| Crystal | Symmetry | System | Functional | Remark | E_surf [J/m^2] |
|---|---|---|---|---|---|
| HgS(100) surface | Pmmn | 4.2 Å film | PET-OMat-S (machine-learned potential) | - | 0.1 |
| CdGePAs(010) surface | Cc | 8.2 Å film | PBEsol+D3(BJ) | doubtful: it includes the strain energy of another functional's geometry | 0.9 |
| Mg2Ga | P-62m | (10-10) surface, 6.7 Å film | r²SCAN+SOC | doubtful: it includes the strain energy of another functional's geometry | 0.8 |
| In4AlSb5(100) surface | I-4m2 | 9.1 Å film | HSE | - | 0.4 |